| Compound | Space group | Case | Theory | Remark | Formation energy [eV per atom] | measured |
|---|---|---|---|---|---|---|
| trigonal GeBi2Sb2Te7 | P3m1 | - | rev-vdW-DF2 | - | -0.16 | - |
| MoWS3Se | R3m | - | rev-vdW-DF2 | - | -0.91 | - |
| trigonal CoAg3Au3In5 | P3m1 | - | DFT-HSE06 | - | -0.02 | - |
| trigonal GaBi4Se7 | P-3m1 | - | DFT-HSE06 | doubtful: it includes the strain energy of another functional's geometry | -0.35 | - |
| Mn2FePtNi8 | Cm | - | PET-OMat-S (machine-learned potential) | - | -0.15 | - |
| monoclinic RhRu4Ni3 | P2/m | - | DFT-r2SCAN | - | 0.17 | - |
| monoclinic Ni2AuAgSn4 | P2/m | - | DFT (LDA) | - | -0.25 | - |
| tetragonal AlW4Mo5 | P4/mmm | - | PET-OMAD-S (machine-learned potential) | - | -0.02 | - |
| monoclinic Ni3Pd2CuSn2 | Pm | - | DFT-r2SCAN | - | -0.19 | - |
| Bi2TeO6 | Cmce | - | DFT-PBEsol | - | -1.27 | - |
| tetragonal Nb2VMo | P4/mmm | - | DFT-HSE06 | - | -0.03 | - |
| orthorhombic Hf5ZrAlAs2 | Amm2 | - | rev-vdW-DF2 | doubtful: it includes the strain energy of another functional's geometry | -0.63 | - |
| hexagonal AuCuIn2 | P-6m2 | - | DFT-r2SCAN | - | 0.02 | - |
| tetragonal CaTaNbIr3 | I4/mmm | - | PET-OMat-S (machine-learned potential) | - | -0.44 | - |
| tetragonal Ta2Ir12AlGa | I4/mmm | - | DFT-PBEsol | - | -0.47 | - |
| antiperovskite Ti3AlC | - | - | DFT-HSE06 | doubtful: it includes the strain energy of another functional's geometry | -0.69 | - |
| tetragonal CsNa2SbSe4 | I-42m | - | DFT-HSE06 | - | -0.90 | - |
| tetragonal RuRhNi3Al5 | P4mm | - | MS1 | - | -0.82 | - |
| orthorhombic C2N2Se3 | Pnma | - | rVV10 | - | 0.42 | - |
| tetragonal Ti2Cu2WRu3 | P4mm | - | DFT-PBEsol | - | -0.08 | - |
| cubic NaBaCoH6 | F-43m | - | DFT-HSE06 | - | -0.45 | - |
| Pd6InSb | P4/mmm | - | WC | doubtful: it includes the strain energy of another functional's geometry | -0.42 | - |
| Au2PdAg | Fm-3m | - | DFT-r2SCAN | - | -0.09 | - |
| tetragonal Sn2Cd2S3Te | P4mm | - | DFT-r2SCAN | - | -0.43 | - |
| trigonal Sn2ZrSe5Te | P3m1 | - | OFR2 | doubtful: it includes the strain energy of another functional's geometry | -0.69 | - |
| hexagonal Sc6PtS2 | P-62m | - | DFT-r2SCAN | - | -1.13 | - |
| Pd4AuCuSn2 | Pmmm | - | DFT-r2SCAN | - | -0.33 | - |
| Sc6SnTe4S | C2/m | - | DFT-r2SCAN | - | -1.34 | - |
| tetragonal TaRhNiZn | I-4m2 | - | DFT-r2SCAN | - | -0.43 | - |
| triclinic Sc2InGa2N5 | P-1 | ordered P-1 structure with 44% unlike-atom pairs | PET-OMAD-S (machine-learned potential) | - | -0.82 | - |
| trigonal Co2Ga2Se5 | P-3m1 | - | rVV10 | - | -0.30 | - |
| tetragonal silver oxide (Ag2O) | P4_2/mnm | - | DFT-r2SCAN | - | -0.08 | Ag2O (Pn-3m): formation enthalpy -30.6 kJ/mol (298 K) |